Calculated properties

| Compound | Space group | Case | Method | Remark | Result |
|---|---|---|---|---|---|
| Mg5Cu3 | Cmmm | - | HISS | - | electronic density of states near the Fermi level (within about 0.2 eV) 0.259 states/eV per atom |
| MoPt$_2$ | I4/mmm | - | DFT (LDA) | - | electronic density of states near the Fermi level (within about 0.2 eV) 0.716 states/eV per atom; mean carrier speed at the Fermi energy 2.357 10⁵ m/s |
| ScMnNiPt | F$\bar{4}$3m | in the ScMnRhPt lattice | DFT-HSE06 | - | electronic density of states near the Fermi level (within about 0.2 eV) 0.425 states/eV per atom; electron spin polarization in an energy window around E$_F$ 1.23 %; maximum atom-resolved spin moment 4.448 μ_B |
| YNiAuZn | R3m | +2.25% biaxial strain in the (0001) plane, other dimensions held | DFT-HSE06 | - | electronic density of states near the Fermi level (within about 0.2 eV) 0.470 states/eV per atom; mean carrier speed at the Fermi energy 6.578 10⁵ m/s; strain energy per atom 12.69 meV per atom; average in-plane stress (tensile positive) 4.591 GPa |
| MgScPt | Cmcm | - | DFT-PBEsol | - | electronic density of states near the Fermi level (within about 0.2 eV) 0.641 states/eV per atom; G$_H$ 42.37 GPa; E$_{VRH}$ 112.2 GPa; Voigt-Reuss-Hill Poisson ratio ν$_{VRH}$ 0.324; aggregate compressional wave velocity V$_P$ 4.504 km s⁻¹; isotropic aggregate V$_S$ 2.300 km s⁻¹ |
| InSn | Pm-3m | - | r2SCAN+SOC | - | electronic density of states near the Fermi level (within about 0.2 eV) 0.520 states/eV per atom; mean carrier speed at the Fermi energy 13.04 10⁵ m/s |
| GeSe$_2$ | R$\bar{3}$m | in the PtSe$_2$ lattice | r2SCAN-L | - | electronic density of states near the Fermi level (within about 0.2 eV) 0.450 states/eV per atom; mean carrier speed at the Fermi energy 4.295 10⁵ m/s |
| Ca$_2$PdNiZn | Imm2 | at 20 GPa | r2SCAN+rVV10 | - | electronic density of states near the Fermi level (within about 0.2 eV) 0.422 states/eV per atom |
| Ni2CuSn | I4/mmm | -1% biaxial strain in the (001) plane | r2SCAN+rVV10 | - | electronic density of states near the Fermi level (within about 0.2 eV) 0.499 states/eV per atom; mean carrier speed at the Fermi energy 5.594 10⁵ m/s; strain energy per atom 0.261 meV per atom; average in-plane stress (tensile positive) -1.081 GPa |
| TiIrRhGa | F$\bar{4}$3m | - | DFT-r2SCAN | - | electronic density of states near the Fermi level (within about 0.2 eV) 0.928 states/eV per atom; mean carrier speed at the Fermi energy 2.418 10⁵ m/s; direction-averaged Drude plasma frequency 3.638 eV; direction-averaged resistivity scaling figure of merit (ρ$_{0λ}$) 10.31 10⁻¹⁶ Ω m² |
| ordered Sn$_{0.6}$Ge$_{0.1}$Si$_{0.3}$ | R3m | - | DFT-r2SCAN | doubtful: the k-mesh, or the interpolation on it, may be too coarse | electronic density of states near the Fermi level (within about 0.2 eV) 0.099 states/eV per atom |
| CuTlTe$_2$ | I$\bar{4}$2d | - | DFT (LDA) | - | electronic density of states near the Fermi level (within about 0.2 eV) 0.134 states/eV per atom; G$_H$ 16.78 GPa; E$_{VRH}$ 45.18 GPa; stiffness matrix element C11 62.32 GPa; stiffness matrix element C12 42.93 GPa; stiffness matrix element C13 42.03 GPa |
| Pt$_3$Cu | I4/mmm | in the Co$_3$Cu lattice | DFT (LDA) | - | electronic density of states near the Fermi level (within about 0.2 eV) 0.825 states/eV per atom; mean carrier speed at the Fermi energy 3.686 10⁵ m/s |
| Co$_3$Al$_2$Ge | Cmmm | - | DFT-r2SCAN | - | electronic density of states near the Fermi level (within about 0.2 eV) 0.315 states/eV per atom; electron spin polarization in an energy window around E$_F$ 41.18 %; maximum atom-resolved spin moment 0.681 μ_B |
| YPd$_2$Al | P6$_3$/mmc | at 6 GPa | OFR2 | - | electronic density of states near the Fermi level (within about 0.2 eV) 0.549 states/eV per atom |
| Au$_2$SnSb$_2$ | R$\bar{3}$m | - | LDA (VWN) | - | electronic density of states near the Fermi level (within about 0.2 eV) 0.492 states/eV per atom |
| MgLaNi$_2$As$_2$ | P$\bar{3}$m1 | - | DFT-HSE06 | - | electronic density of states near the Fermi level (within about 0.2 eV) 0.349 states/eV per atom |
| Ta$_2$V | I4/mmm | in the Ta$_2$Nb lattice | MS-PBEl | - | electronic density of states near the Fermi level (within about 0.2 eV) 1.701 states/eV per atom; mean carrier speed at the Fermi energy 3.650 10⁵ m/s |
| Fe2CoMn2Ni | P4mm | on the lattice of Fe2CoPt2Ni | DFT-PBEsol | doubtful | electronic density of states near the Fermi level (within about 0.2 eV) 1.286 states/eV per atom; electron spin polarization in an energy window around E$_F$ -29.10 %; maximum atom-resolved spin moment 3.239 μ_B |
| PdAuNiSn$_2$ | P3m1 | biaxial ε$_∥$ = +0.5%, (10$\bar{1}$0) plane | LDA (VWN) | - | electronic density of states near the Fermi level (within about 0.2 eV) 0.413 states/eV per atom |
| Ti2ZnSi | P4/mmm | - | DFT-HSE06 | - | electronic density of states near the Fermi level (within about 0.2 eV) 0.436 states/eV per atom; mean carrier speed at the Fermi energy 5.062 10⁵ m/s; G$_H$ 48.86 GPa; E$_{VRH}$ 129.7 GPa; stiffness matrix element C11 237.7 GPa; stiffness matrix element C12 66.96 GPa |
| BaSrPt$_2$Ge$_6$ | Amm2 | -1.5% [001] uniaxial strain, lateral dimensions fixed | DFT-PBEsol | - | electronic density of states near the Fermi level (within about 0.2 eV) 0.319 states/eV per atom; strain energy per atom 2.110 meV per atom; uniaxial stress (tension positive) -2.251 GPa |
| InGaPSb | Pmn21 | - | AM05 | - | electronic density of states near the Fermi level (within about 0.2 eV) 0.022 states/eV per atom |
| ordered Zn$_{0.75}$Cd$_{0.25}$ | R$\bar{3}$m | - | DFT (LDA) | doubtful | electronic density of states near the Fermi level (within about 0.2 eV) 0.338 states/eV per atom; mean carrier speed at the Fermi energy 10.52 10⁵ m/s |